DFT results

crystal & system & functional & remark & result \\
\hline
hydroxylated wurtzite ZnO(0001), with 5.6 bridging OH per nm² & etch step *Zn + *OH + HCl(g) → *Zn-Cl + H2O(g) (HCl turning OH into H2O), surface area of 1.08 nm² per cell & r2SCAN+rVV10 & not checked against measurements; the polar slab has an unscreened field & reaction energy (from the separated reactants to the separated products) -1.06 eV; reaction energy (from the separated reactants to the separated products, at the best site found) -1.19 eV; reaction energy (from the separated reactants to the adsorbed products, before desorption) -2.16 eV; desorption energy of the gaseous product 1.10 eV \\
amorphous SiO2 with 4.1 OH per nm² & reaction O-H* + SiH3(nBu) → O-SiH2(nBu)* + H2 (SiH3(nBu) = butylsilane), 1.45 nm² cell & ωB97M-V//r2SCAN+rVV10 & not checked against measurements; one patch of a glass that a learned potential made; the slab has a lower form & reaction energy (from the separated reactants to the adsorbed products) -1.44 eV; reaction energy (from the separated reactants to the separated products) -1.40 eV; desorption energy of the gaseous product 0.04 eV \\
bare TiN(100) & reaction [C2H6N]* + Ru(dmbd)(CO)3 → [C2H6N]Ru(dmbd)(CO)2* + CO (Ru(dmbd)(CO)3 = tricarbonyl(2,3-dimethylbutadiene)ruthenium) at a full inhibitor layer of bis(dimethylamino)dimethylsilane (bound by SiMe2(NMe2)2 → SiC4H12N* + C2H6N*; 1.1 per nm²), less one molecule per cell,, 1.78 nm² cell & r2SCAN+rVV10 & not checked against measurements & reaction energy (from the separated reactants to the adsorbed products) 0.56 eV; reaction energy (from the separated reactants to the separated products) 0.85 eV \\
reaction Rh(cod)(Cp)* → Rh(cyclo[CCHCHCHCH])(cod)* + H* on Rh(211) & cod: 1,5-cyclooctadiene & r2SCAN+rVV10//rev-vdW-DF2 & this method puts whole depositions too far uphill; the slab's lower magnetic state isn't used & reaction energy (each species adsorbed separately) -1.21 eV \\
CNH* → NH* + C* on the Si-terminated (011) surface of MnP-type RhSi (b < a < c) & - & r2SCAN+rVV10//rev-vdW-DF2 & not checked against measurements & reaction energy (each species adsorbed separately) 1.24 eV \\
clean Mo(110) & reaction Hf(NMe2)4 → C8H23HfN4* + H* (by C-H scission; Hf(NMe2)4 = tetrakis(dimethylamido)hafnium) at a full inhibitor layer of (dimethylamino)trimethylsilane (bound by SiMe3(NMe2) → SiC5H14N* + ½ H2; 2.0 per nm²), less one molecule per cell,, A = 1.54 nm² per cell & optB88-vdW//r2SCAN+rVV10 & not checked against measurements & reaction energy (from the separated reactants to the adsorbed products) -2.47 eV \\
MgSiO$_3$ glass & reaction Mg-O + H2O → Mg-OH + H-O of one molecule with one Mg-O bond, for one 1.91 Å bond chosen for a low-energy transition state, attacked Mg bonded to 5 O, leaving O bonded to 1 Si and 2 Mg at 88° and 170° to that bond & r2SCAN on r2SCAN+rVV10 geometries & the same calculation in r2SCAN+rVV10 missed its lab check on reaction energies; a learned potential made the glass; other bonds change too; the search is unsure in glasses with a metal; the attacked bond doesn't fully break & reaction energy (from the free gas and the empty glass, negative if favourable) -0.71 eV \\
the reaction SiI3OH* → SiI3* + OH* on Si-terminated tetragonal WSi2(112) & - & rev-vdW-DF2 & not checked against measurements & reaction energy (each species adsorbed separately) -1.37 eV \\
formation of SiH$_2$* and hfac* from SiH$_2$OC(CF$_3$)(CHC(CF$_3$)(O))* on the (0001) facet of Ru & hfac: hexafluoroacetylacetonate & r2SCAN+rVV10//rev-vdW-DF2 & not checked against measurements & reaction energy (each species adsorbed separately) -0.12 eV \\
otherwise clean Ge(111)-2×2 with adatoms & reaction H* + H* → H2(g) (recombinative desorption) at an adatom and the nearest rest atom (Ge-H and Ge-H), 1.66 nm² cell & HSE06-D3(BJ)//r2SCAN+rVV10 & not checked against measurements; other bonds change too & reaction energy (to the separated products) 0.66 eV; reaction energy (to the adsorbed products, before desorption) 0.60 eV; desorption energy of the gaseous product 0.06 eV \\
reaction Ni(dmap)2* → Ni(CH3N(CH3)CH2C(CH3)O)(dmap)* + H* on Al/Ni-terminated NiAl(110) & dmap: 1-dimethylamino-2-propoxide & rev-vdW-DF2 & this method puts whole depositions too far uphill & reaction energy (each species adsorbed separately) -0.59 eV \\
H-covered Si(110) & reaction H* + H* → H2(g) (recombinative desorption) at two bonded surface atoms (Ge-H and Ge-H), A = 1.25 nm² per surface cell & HSE06-D3(BJ)//r2SCAN+rVV10 with a CCSD(T) cluster correction & not checked against measurements; other bonds change too; the surface rearranged as it relaxed & reaction energy (to the separated products) 1.59 eV; reaction energy (to the adsorbed products, before desorption) 1.52 eV; desorption energy of the gaseous product 0.06 eV \\
the reaction Co(tmeda)Cl2* → Co(CH3N(CH2)CH2CH2N(CH3)CH3)Cl2* + H* on Al/Co-terminated CoAl(110) & tmeda: tetramethylethylenediamine & rev-vdW-DF2 & this method puts whole depositions too far uphill & reaction energy (each species adsorbed separately) -0.60 eV \\
reaction MoH2Cp2* + H* → MoH2(Cp)* + CpH* on Mo/N-terminated β-Mo2N(001) & - & optB88-vdW//rev-vdW-DF2 & this method puts whole depositions too far uphill & reaction energy (each species adsorbed separately) -0.54 eV \\
dissociation of adsorbed cyclo[CH(SiCl$_3$)CHCHCHCH] into cyclo[CH(SiCl$_2$)CHCHCHCH]* and Cl* on Ni/Si-terminated NiSi(111) & - & r2SCAN+rVV10//rev-vdW-DF2 & not checked against measurements & reaction energy (each species adsorbed separately) -1.24 eV \\
BN(a) → B(a) + N(a) dissociation step on the Si-terminated (112) facet of tetragonal MoSi$_2$ & - & optB88-vdW//rev-vdW-DF2 & not checked against measurements; the surface itself rearranges; an adsorbed atom has sunk below the surface & reaction energy (each species adsorbed separately) -0.19 eV \\
otherwise clean Si(001)-2×1 with in-plane strain ε∥ = −1.5% & reaction SiH2Cl* → SiH2* + Cl* (decomposition of an adsorbed fragment; the group's Cl moves to a surface Si atom that is three or more bonds from its site, and its Si atom bonds to a surface Si atom that is two bonds from its site) at the two atoms of one dimer (Si-SiH2Cl and Si-Cl), A = 2.29 nm² per surface cell & HSE06-D3(BJ)//r2SCAN+rVV10 & not checked against measurements; a state with two lone dangling bonds may have a lower, spin-polarized form & reaction energy -0.54 eV \\
H-covered Ge(001) with 2×1 reconstruction, in which the first atom is dimerized with one Ga atom & reaction H* + H* → H2(g) (recombinative desorption) at neighbouring atoms of two dimers in one row (Ge-H and Ge-H), H-free Ga, 2.56 nm² cell & rev-vdW-DF2//r2SCAN+rVV10 & not checked against measurements & reaction energy (to the separated products) 1.04 eV; reaction energy (to the adsorbed products, before desorption) 0.98 eV; desorption energy of the gaseous product 0.06 eV \\
the reaction CH3O* → CH3* + O* on Ni(111) & - & r2SCAN+rVV10//rev-vdW-DF2 & not checked against measurements & reaction energy (each species adsorbed separately) -0.28 eV \\
C$_2$H$_4$* → CH$_2$CH* + H* on the Si-terminated Mo$_5$Si$_3$(110) surface & - & RPBE//rev-vdW-DF2 & not checked against measurements & reaction energy (each species adsorbed separately) 0.43 eV \\
conversion of adsorbed MoBr$_4$ and adsorbed SiCl$_3$ into adsorbed MoBr$_3$ and adsorbed SiBrCl$_3$ on Si-terminated Mo$_3$Si(110) & - & r2SCAN+rVV10//rev-vdW-DF2 & this method puts whole depositions too far uphill; an adsorbed state has a lower form, perhaps behind a barrier & reaction energy (each species adsorbed separately) 0.64 eV \\
clean Cu(111) & reaction Hf(NMe2)4 → Hf(NMe2)3* + NMe2* (Hf(NMe2)4 = tetrakis(dimethylamido)hafnium) at a full inhibitor layer of methanesulfonic acid (bound by MeSO3H → CH3SO3* + ½ H2; 5.4 per nm²), A = 1.48 nm² per cell & rev-vdW-DF2//r2SCAN+rVV10 & not checked against measurements; other bonds change too; the inhibitors move aside, over an unknown barrier; the reference layer relaxed to a lower form & reaction energy (from the separated reactants to the adsorbed products) 0.47 eV \\
clean Ir(111) & reaction BuSH → C4H9S* + H* (by C-H scission; BuSH = butanethiol), A = 1.02 nm² per cell & optB88-vdW//r2SCAN+rVV10 & not checked against measurements & reaction energy (from the separated reactants to the adsorbed products, with the surface annealed) -1.60 eV \\
Si$_{44}$N$_{62}$H$_{26}$ supercell representing amorphous SiN:H with 20 at% H & reaction Si-N + H2S → Si-SH + H-N of one molecule with one Si-N bond, minimum over the sampled bonds of this type & r2SCAN on r2SCAN+rVV10 geometries & the same calculation in r2SCAN+rVV10 missed its lab check on reaction energies; the glass is a bond-switching model; includes a lasting rearrangement of the glass & reaction energy (from the free gas and the empty glass, negative if favourable) -0.71 eV \\
fluorinated α-phase Al$_2$O$_3$(0001) with 15.3 F per square nanometre & ligand transfer F* + GeCl4 → Cl* + GeFCl3, which hands Cl to a top Al atom (originally bonded to 3 O and 3 F), surface area of 1.37 nm² per cell & ωB97M-V//r2SCAN+rVV10 & not checked against measurements; a surface atom is also pulled from its site; the product has a lower form & reaction energy (from the separated reactants to the separated products) 2.84 eV; desorption energy of the gaseous product 0.74 eV \\
surface reaction NH$_3$(ads) + O(ads) → NH$_2$(ads) + OH(ads) on Si-terminated PtSi(011) (lattice parameters b < a < c) & - & optB88-vdW//rev-vdW-DF2 & not checked against measurements; the surface itself rearranges & reaction energy (each species adsorbed separately) -0.98 eV \\
amorphous HfO2 with 6.7 OH per nm² & reaction O-H* + HfI4 → O-HfI3* + HI, 1.19 nm² cell & r2SCAN+rVV10 & not checked against measurements; one patch of a glass that a learned potential made & reaction energy (from the separated reactants to the adsorbed products) -2.41 eV; reaction energy (from the separated reactants to the separated products) -1.89 eV; desorption energy of the gaseous product 0.52 eV \\
the reaction Al(CH3)2ClI* → Al(CH3)2Cl* + I* on Al-terminated θ-CuAl2(001) precovered with 8.2 Cl per nm² & 1.46 nm² cell & optB88-vdW//rev-vdW-DF2 & this method puts whole depositions too far uphill; the surface itself rearranges; the layer rearranges into a higher form than its reference, and a lower one may exist & reaction energy (each species adsorbed separately) 0.05 eV \\
CHNH(ads) → CNH(ads) + H(ads) on ε-TaN(10$\bar{1}$1) (N termination) & - & r2SCAN+rVV10//rev-vdW-DF2 & not checked against measurements & reaction energy (each species adsorbed separately) 0.26 eV \\
HfCl$_4$* → HfCl$_3$* + Cl* on Si-terminated HfSi(210) (b < c < a) & - & rev-vdW-DF2 & this method puts whole depositions too far uphill & reaction energy (each species adsorbed separately) 0.08 eV \\
dissociation of adsorbed SiClF$_3$ into adsorbed SiF$_3$ and Cl on the Co/Si-terminated CoSi(100) surface & - & rev-vdW-DF2 & not checked against measurements & reaction energy (each species adsorbed separately) -1.01 eV \\
a-MoO$_3$ with 4.1 OH/nm² (Mo native oxide model) & reaction Ru(dmbd)(CO)3 → C9H9O3Ru* + H* (by C-H scission; Ru(dmbd)(CO)3 = tricarbonyl(2,3-dimethylbutadiene)ruthenium), A = 1.46 nm² per cell & HSE06-D3(BJ)//r2SCAN+rVV10 & not checked against measurements; one patch of a glass that a learned potential made & reaction energy (from the separated reactants to the adsorbed products) -1.08 eV \\